Simulation summary

LDA predicts that calcium triphosphide (CaP3) (C2/m, No. 12) has a density of electronic states g(E) within roughly 0.4 eV on either side of the Fermi level of 0.062 states/eV per atom.
r2SCAN gives substitutional O on the N site (O_N) (site 3 of 3) in N5Nb3Ta2 (P-6m2, No. 187) (dopant: O, 20%) a density of electronic states g(E) within roughly 0.4 eV on either side of the Fermi level of 0.264 states/eV per atom.
PBE predicts that MoGe2 (Pnma) has a density of electronic states g(E) within roughly 0.4 eV on either side of the Fermi level of 0.153 states/eV per atom.
PBEsol predicts that a neutral Nb-site vacancy (V_Nb) (site 2 of 2) in C3Nb4Ta2 (C2/m, No. 12) (27-atom host supercell) has a density of electronic states g(E) within roughly 0.4 eV on either side of the Fermi level of 0.525 states/eV per atom.
r²SCAN+rVV10 gives HfN5TiZr3 (Imm2, No. 44) a density of electronic states g(E) within roughly 0.4 eV on either side of the Fermi level of 0.345 states/eV per atom.
r2SCAN predicts that Hf3In10Ta9 (C2/m, No. 12) has a density of electronic states g(E) within roughly 0.4 eV on either side of the Fermi level of 0.578 states/eV per atom.
WC predicts that GePt2Si (Pmc2_1, No. 26) has a density of electronic states g(E) within roughly 0.4 eV on either side of the Fermi level of 0.252 states/eV per atom.
AM05 gives V2Zr (I4_1/amd, No. 141) (ε_biaxial = +2.4%, strain plane (001)) a density of electronic states g(E) within roughly 0.4 eV on either side of the Fermi level of 1.805 states/eV per atom.
PBEsol gives Sb substituting for Sn (next to 1 Ge and 3 Si) in Sn2GeSi (R3m) (25% Sb) a density of electronic states g(E) within roughly 0.4 eV on either side of the Fermi level of 0.268 states/eV per atom.
r2SCAN gives substitutional Ta on the vanadium site (Ta_V) (next to 4 C and 2 N) in CNV2 (P4/mmm, No. 123) (substituted fraction x = 1/16) a density of electronic states g(E) within roughly 0.4 eV on either side of the Fermi level of 0.644 states/eV per atom.
LDA predicts that a neutral Ni self-interstitial (Ni_i) in CoNi3Si8 (Pm-3m, No. 221) (24-atom host supercell) has a density of electronic states g(E) within roughly 0.4 eV on either side of the Fermi level of 0.241 states/eV per atom.
PBE gives W substituting for Hf (site 1 of 2) in Ti3Hf2C2N3 (R3m) (1 in 8) a density of electronic states g(E) within roughly 0.4 eV on either side of the Fermi level of 0.322 states/eV per atom.
LDA gives Ga substituting for Si (site 3 of 7) in Si7CGe6 (Cm) (14.3% Ga) a density of electronic states g(E) within roughly 0.4 eV on either side of the Fermi level of 0.161 states/eV per atom.
WC predicts that Cu substituting for Co (next to 4 Co, 4 Fe and 4 Ni) in PtFeCo3Ni3 (P4mm) (under -1.5% of biaxial strain in the (001) plane, 16.7% Cu) has a density of electronic states g(E) within roughly 0.4 eV on either side of the Fermi level of 1.108 states/eV per atom, an electron spin polarization in an energy window around EF of -49.87 %, a cell spin magnetic moment of 17.93 μ_B and a largest on-site spin moment of 2.699 μ_B.
WC gives A15 SnZr3 a density of electronic states g(E) within roughly 0.4 eV on either side of the Fermi level of 1.250 states/eV per atom.
PBE gives a neutral V-on-W antisite in W2TiVO8 (Immm) (36-atom cell) (remark: not the ground state) a density of electronic states g(E) within roughly 0.4 eV on either side of the Fermi level of 0.392 states/eV per atom, an electron spin polarization in an energy window around EF of 39.13 %, a cell spin magnetic moment of 9.193 μ_B and a largest on-site spin moment of 1.503 μ_B.
PBE gives Ge substituting for Al in NiCuAl (P3m1) (11.1% Ge) a density of electronic states g(E) within roughly 0.4 eV on either side of the Fermi level of 0.585 states/eV per atom.
r2SCAN gives substitutional N on the C site (N_C) (site 3 of 3) in C5Ti8 (R-3m, No. 166) (substituted fraction x = 1/10) a density of electronic states g(E) within roughly 0.4 eV on either side of the Fermi level of 0.448 states/eV per atom.
r2SCAN gives Ga substituting for Sn in SnSi3 (Pmma) (25% Ga) a density of electronic states g(E) within roughly 0.4 eV on either side of the Fermi level of 0.061 states/eV per atom.
r²SCAN+rVV10 gives MoS2Se2Ta (P-6m2, No. 187) (ε_biaxial = -3%, strain plane (0001) in the ordered-cell basis) (remark: doubtful) a density of electronic states g(E) within roughly 0.4 eV on either side of the Fermi level of 0.407 states/eV per atom.
PBE predicts that Co2Mo3Si3 (Cmcm, No. 63) has a density of electronic states g(E) within roughly 0.4 eV on either side of the Fermi level of 0.805 states/eV per atom.
r²SCAN+SOC predicts that a neutral Hf vacancy in HfZr2TiSi4 (Pm) (32-atom cell) has a density of electronic states g(E) within roughly 0.4 eV on either side of the Fermi level of 0.393 states/eV per atom.
r2SCAN predicts that LaP2Ru2 (I4/mmm, No. 139) has a density of electronic states g(E) within roughly 0.4 eV on either side of the Fermi level of 0.470 states/eV per atom.
PBE+D3(BJ) predicts that a neutral Ti-site vacancy (v_Ti) in S4TiV (P-3m1, No. 164) (24-atom supercell at -2.4% (0001) epitaxial strain) has a density of electronic states g(E) within roughly 0.4 eV on either side of the Fermi level of 0.623 states/eV per atom.